Compound, Symmetry, Method, Result
YNbAl4, F-43m, r²SCAN, yttrium 4d occupation number per atom 2.3; centre of gravity of the occupied Y 4d states with respect to the Fermi energy -2.24 eV; niobium 4d occupation number per atom 4.4; centre of gravity of the occupied Nb 4d states with respect to the Fermi energy -1.49 eV; aluminum 3p occupation number per atom 2.2; centre of gravity of the occupied Al 3p states with respect to the Fermi energy -3.70 eV
rubidium actinium niobium oxide (Rb3AcNb2O8), P-3m1, r2SCAN shifted to the HSE06 gap, long-wavelength limit of the optical refractive index n∞ 1.76; ε∞ 3.10; real refractive index (589 nm) 1.79; optical birefringence (λ → ∞) 0.059; Δn(589 nm) 0.062; Abbe's number 39
SrSbAs, Cm, HSE, computed band gap including spin-orbit coupling 0.00 eV
Sc2ZrGa4 intermetallic, I4/mmm, r²SCAN, gallium 4p occupation number per atom 2.3; centre of gravity of the occupied Ga 4p states with respect to the Fermi energy -2.83 eV
LaRuPO, P4/nmm, r²SCAN, ⟨V_Bader⟩(La) 19.4 Å³; ⟨V_Bader⟩(Ru) 17.2 Å³; ⟨V_Bader⟩(P) 19.8 Å³; ⟨V_Bader⟩(O) 13.3 Å³
cesium manganese chloride (Cs2Mn2Cl7), Cmmm, HSE, computed band gap Eg 0.00 eV
calcium nickel germanide (Ca2NiGe3), Pmm2, r²SCAN, shear modulus of elasticity 37.2 GPa; Young's modulus E 93.7 GPa; ν 0.26; volumetric mass density 4.65 g/cc; bulk modulus of elasticity 61.2 GPa; AU 0.77
C26H22N6, P-1, r2SCAN+rVV10 shifted to the HSE06 gap, refractive index at 589 nm in a direction 34° from the b axis 1.71; principal refractive index at 589 nm (40° from a) 2.08; 589 nm refractive index for polarization 15° off the c-axis 2.26
Y2Au3Zn4Al intermetallic, P-4m2, r²SCAN, unscreened plasma energy of the conduction electrons 5.79 eV; smallest principal Drude plasma energy ħω_p 4.39 eV; lowest plasmon energy 12.91 eV; plasmonic quality factor −ε1/ε2 at 633 nm 1.1; absorptance averaged over the solar spectrum in the opaque limit 30 %; T_lum (film thickness 10 nm) 43 %
Sr2Fe(PO4)3, C2/c, r2SCAN+U, volume 12.8 Å^3/atom
Ca2MgAg3Al4 intermetallic, P-4m2, r²SCAN, product of resistivity and electron mean free path along the least favourable axis 14.5 ×10⁻¹⁶ Ω m²
C29H32N4O4, I-4, r2SCAN+rVV10, valence-band hole effective mass within the ab plane 36 m_0; hole effective mass along [001] 9.8 m_0